DFT results

* HfO2/SiO2:N/Si(001), Si atom (bonded to 1 H at 1.48 Å and 3 Si at 2.36 to 2.41 Å; 0.5 Å into the Si from the Si/SiO2 interface at the channel's lower face) in a stack: hybrid DFT (HSE06) (remark: one small model of the interface) net charge on Si from ground-state IAO population analysis 0.08 e
* 4H-SiC (P63mc) with Te on 1.56% of the Si sites (7.6×10²⁰ cm⁻³), periodic array of neutral dopants, site beside 4 C (hexagonal), at the undoped r2SCAN lattice, site symmetry 3m, no spin-orbit coupling: TASK on r2SCAN geometries (remark: not checked against measurements; another form is close in energy, and other methods may prefer it) calculated centre of gravity of the impurity band in the band gap above the top of the valence band 2.00 eV, calculated energy of the in-gap impurity band bottom with respect to the valence band edge 1.72 eV, calculated maximum energy of the in-gap impurity band (IB), referenced to Ev 2.09 eV, electron filling of the in-gap dopant band 100 %, Te-projected weight of the in-gap impurity band 33 %, in-gap IB weight on the NN atoms of Te 33 %
* amorphous Ta2O5 surface bearing 4.7 OH groups per nm², reaction O-H* + hexyne → O-(hexyne·H)* (hexyne = 3-hexyne), simulation cell cross-section 1.27 nm²: HSE06-D3(BJ)//r2SCAN+rVV10 (remark: r2SCAN+rVV10 missed its lab check on barriers; a lower path may exist; one patch of a glass that a learned potential made; the saddle may be that of another motion; the slab has a lower form) activation energy from the adsorbed state 1.66 eV, apparent barrier (transition state vs. separated reactants) 0.54 eV
* amorphous InGaZnO4, O atom (bonded to 1 In, 1 Ga and 1 Zn; 3.49 Å from the defect) at an O vacancy holding one H (charge +1; as H on metal; the missing O was bonded to 1 Ga and 2 Zn; nearest metals Zn at 1.8 Å, Zn at 2.6 Å, Ga at 3.5 Å, Zn at 3.6 Å and Zn at 3.6 Å): DFT (r2SCAN) (remark: not checked against measurements; a learned potential made the glass; includes a lasting rearrangement of the glass; without the cell's charged background, about 0.2 eV higher per unit of positive charge; with the core hole its sign may differ) initial-state O 1s core-level shift (CLS) from the mean O binding energy in the defect-free film 0.13 eV, initial-state ΔBE(O 1s) vs. the same atom without the defect -0.14 eV
* Cl dissociation step SiCl3N(C(CH3)(NCH(CH3)2))(CH(CH3)2)(ad) → SiCl2N(C(CH3)(NCH(CH3)2))(CH(CH3)2)(ad) + Cl(ad) on the Ni/Si-terminated NiSi(111) slab: harmonic transition-state theory on optB88-vdW//rev-vdW-DF2 (remark: the same calculation in rev-vdW-DF2 missed its lab check on barriers) 300 °C reverse rate constant per site at unit coverages, log10(k/s⁻¹) -7.4, log10 γ at 300 °C, γ = reaction probability per gas-surface collision -2.3
* diffusion of the Rh vacancy along the Σ3 (111)[1-10] symmetric tilt grain boundary in CsCl-type RhAl: DFT (PBEsol) (remark: not checked against measurements) [1-10] migration barrier 2.04 eV, [11-2] migration barrier 2.04 eV, migration barrier along the easiest direction, referenced to bulk -1.54 eV, migration barrier in the easiest direction minus the bulk's, plus the segregation energy -1.74 eV
* gaseous IrMe2⁺, triplet, cation of: dimethyliridium: PBE0-D3(BJ)//ωB97X-D3(BJ) (remark: the singlet is spin-contaminated, so the true gap is probably about twice this) singlet–triplet splitting ΔEST (singlet minus triplet, no ZPE) 0.25 eV
* the gas-phase dissociative ionization e⁻ + AsH2(OSiMe3) → AsH(OSiMe3)⁺ + H + 2 e⁻: ωB97M-V//ωB97X-D3(BJ) (remark: not checked against measurements) thermodynamic threshold energy at 0 K 10.51 eV
* first-order saddle point on the gas-phase potential energy surface for H2O + cyclo[OSiH2OSiH2] → HOSiH2OSiH2OH, singlet path; second reactant: a molecular model of a siloxane ring of two Si; surface modeled: silica: ωB97X-D3(BJ) bond-forming Si···O distance 1.87 Å, MBO of the forming Si–O bond 0.69
* TaN (space group P-6m2, No. 187), H_{i} migration, highest-lying saddle-point configuration for hydrogen migration in the [001] direction, 1-fold coordinated by nitrogen: DFT (r2SCAN) (remark: rough, from a coarse k-mesh) relaxation volume ΔV_rel 2.3 Å³
* a free-standing (101) film of 2 cation layers cut from anatase (I41/amd) TiO2, bare: one-shot HSE06 on r2SCAN+rVV10 orbitals and geometries (remark: not checked against measurements) surface energy per unit area (mean of both faces) 0.50 J m⁻²
* NbN (space group P-6m2, No. 187): DFT (r2SCAN) average Bader charge of Nb 1.58 e, average Bader charge of N -1.58 e
* amorphous indium gallium zinc oxide with an atomic ratio of In:Ga:Zn = 2:1:3, Zn atom (bonded to 4 O at 1.91 to 2.02 Å), non-defective cell, melt-quench realization 2: LAK on r2SCAN geometries (remark: such values missed their lab check; a learned potential made the glass; the sign means little, as η is near 1) QCC C_Q for Zn-67 -12.9 MHz
* rutile SnO2 (space group P42/mnm, No. 136), Ga_{Sn} defect, ground-state configuration in each charge state: HSEsol (remark: not checked against measurements) (0/1-) acceptor level above the valence band 0.60 eV, pressure coefficient of ε(0/-1) − EV -4 meV/GPa, d[EC − ε(0/-1)]/dP 58 meV/GPa
* Si3N4, recoiling N atom, β-Si3N4 structure, PKA on a threefold axis, coordinated by 3 Si, 182-atom supercell, T = 0 K, recoil direction [-0.01 0.26 -0.26 -1], 64° from the direction to a bonded neighbor, impact parameter 1.5 Å with the N atom 2.4 Å ahead: r2SCAN molecular dynamics (remark: not checked against measurements) excess energy of the relaxed damaged cell over the undamaged cell following a recoil of 17.2 eV 8.38 eV
* Al (space group Fm-3m, No. 225), Mg on Al's site at the intrinsic stacking fault on (111), referenced to the corresponding site in the bulk crystal: r2SCAN (VASP) (remark: not checked against measurements) E_site at d = 1.2 Å from the fault center (hexagonal layer) -0.034 eV, site energy at 3.5 Å from the fault center (cubic stacking) -0.024 eV, site energy at 5.8 Å from the fault center (cubic stacking) 0.022 eV, site energy at 10.4 Å from the fault center (cubic stacking) -0.002 eV
* cubic diamond (C), Cl_{C} defect, charge +1, spin 1, about C2v symmetry, nucleus: C with 4 C at 1.52 to 1.54 Å, 3.65 Å from the atom with the most spin, mean of 4 alike: hybrid DFT (HSE06) ¹³C isotropic hyperfine parameter a_iso 7.39 MHz, ¹³C anisotropic hyperfine parameter b (A∥ = a + 2b) 0.76 MHz, Voronoi spin population of the atom 0.012 electrons, PAW-sphere s spin population of the atom 0.002 electrons, spin-up minus spin-down p occupation in the atom's PAW sphere 0.006 electrons
* V_O–N complex near the a-Al2O3/a-InGa3Zn2O8 interface, 0.4 Å into the a-Al2O3 from interface 2: hybrid DFT (HSE06) (remark: one site in one model; a metastable level; this method missed its lab check) 0/-1 CTL referenced to the VBM of amorphous InGa3Zn2O8 1.76 eV
* 4H-SiC, H_{i}-C_{Si} associate, 4H, q = 0, Cs symmetry: HSE06 at r2SCAN's lattice minimum H-C bond distance at the defect site 1.096 Å, average C–C bond length over 3 bonds to the defect C 1.571 Å
* Si(100)-(2×1), with one Br on each dimer atom, etch step (*Si)2(*SiBr)SiBr + H2O(g) → (*Si)2SiBr(OH) + *SiHBr (H2O breaking the Si-Si dimer bond), 1.18 nm² cell: r2SCAN+rVV10 Si-O distance at the transition state (a bond that the reaction forms) 1.76 Å, Si-H distance at the transition state (a bond that the reaction forms) 1.78 Å, scissile O–H bond length in the transition structure 1.17 Å, TS bond distance of the Si–Si bond cleaved in the reaction 3.17 Å, lower limit for the imaginary reaction-coordinate frequency of the activated complex 1020 cm-1
* W (space group Im-3m, No. 229), (100) biaxial tension, equal in-plane strains, zero out-of-plane normal stress: DFT (r2SCAN) ρv² of the softest acoustic branch as q → 0 (ε_biaxial = 8%) 20.5 GPa
* single Mo interstitial in a-C:H with 36% H content, q = +2 e, Fermi level in mid-gap, arithmetic mean over the global-minimum sites of the cells: DD-PBE0 on r2SCAN geometries (remark: not checked against measurements; the glass is a bond-switching model; charge or spin leaves the guest in some cells) incorporation energy relative to an isolated Mo atom 0.48 eV
* α-cristobalite SiO2(101) with 4.9 single silanols per nm², band of the bend of NH bonded to Hf and N (mixed with the twist of NH2 bonded to Hf and N; the higher in wavenumber of 2 such; one mode per cell) at the reacting site after the step O-HfCl3* + N2H4 → O-HfCl2(NHNH2)* + HCl (earlier: HfCl4 binds at O-H and loses Cl as HCl), 1.6 nm² cell: r2SCAN+rVV10 (remark: not checked against measurements; the product may have lower forms) infrared band strength per cell for out-of-plane polarisation 4.6 km/mol
* ring opening of adsorbed cyclo[C(CH3)(O)CHCHCHCH] to CH3C(O)CHCHCHCH* on Rh(211): harmonic transition-state theory on RPBE//rev-vdW-DF2 log10 of the forward rate constant in s⁻¹ at 200 °C 4.4, log10 of the forward rate constant in s⁻¹ at 300 °C 6.0, log10 of the forward rate constant in s⁻¹ at 400 °C 7.1, base-10 logarithm of the reverse reaction rate constant in s⁻¹ at 300 °C 2.0